According to r²SCAN+rVV10, tetragonal AsGeTe2Zr2 (P-4m2) has an elastic constant (C11) of 160 GPa, an elastic constant (C12) of 45.2 GPa, an elastic constant (C13) of 24.3 GPa, an elastic constant (C33) of 39.2 GPa, an elastic constant (C44) of 24.6 GPa and an elastic constant (C66) of 69.2 GPa. According to r²SCAN+rVV10, orthorhombic AsMgPSr2 (Cmc21) has an elastic constant (C11) of 103 GPa, an elastic constant (C12) of 28.0 GPa, an elastic constant (C13) of 27.5 GPa, an elastic constant (C22) of 78.5 GPa, an elastic constant (C23) of 33.9 GPa and an elastic constant (C33) of 58.9 GPa. At the r²SCAN level, orthorhombic Ge3Li2Tm3 (Cmcm) shows an elastic constant (C44) of 58.0 GPa, an elastic constant (C55) of 57.6 GPa and an elastic constant (C66) of 67.2 GPa. According to r²SCAN, ScNiP (Pnma) has an elastic constant (C44) of 110 GPa, an elastic constant (C55) of 98.0 GPa and an elastic constant (C66) of 105 GPa. At the r²SCAN level, orthorhombic AlAuPr (Pnma) shows an elastic constant (C44) of 53.6 GPa, an elastic constant (C55) of 33.2 GPa and an elastic constant (C66) of 31.5 GPa. According to r²SCAN, LaRu2GeN (Cmcm) has an elastic constant (C44) of 62.2 GPa, an elastic constant (C55) of 92.8 GPa and an elastic constant (C66) of 67.1 GPa. According to r²SCAN, hexagonal AgAuCr2Se4 (P-6m2) has an elastic constant (C11) of 88.7 GPa, an elastic constant (C12) of 29.4 GPa, an elastic constant (C13) of 47.2 GPa, an elastic constant (C33) of 238 GPa and an elastic constant (C44) of 4.0 GPa. According to r²SCAN, monoclinic Rh2Sr5Zn5 (C2/m) has an elastic constant (C46) of 3.4 GPa. According to r²SCAN, Ca2Pd2Sb (C2/c) has an elastic constant (C46) of 5.6 GPa. According to r²SCAN, permingeatite (Cu3SbSe4) has an elastic constant (C11) of 85.7 GPa, an elastic constant (C12) of 55.6 GPa, an elastic constant (C13) of 55.4 GPa, an elastic constant (C33) of 84.5 GPa, an elastic constant (C44) of 32.8 GPa and an elastic constant (C66) of 31.3 GPa. According to r²SCAN+rVV10, monoclinic ordered LaTe0.25Se0.25S0.5 (P2/m) has an elastic constant (C11) of 123 GPa, an elastic constant (C12) of 42.9 GPa, an elastic constant (C13) of 58.8 GPa, an elastic constant (C22) of 123 GPa, an elastic constant (C23) of 58.8 GPa and an elastic constant (C33) of 108 GPa. According to r²SCAN+rVV10, NiCoMnSe3 (P21/m) has an elastic constant (C44) of 29.4 GPa, an elastic constant (C55) of 24.0 GPa, an elastic constant (C66) of 17.4 GPa, an elastic constant (C15) of 3.5 GPa, an elastic constant (C25) of 3.9 GPa and an elastic constant (C35) of 21.6 GPa.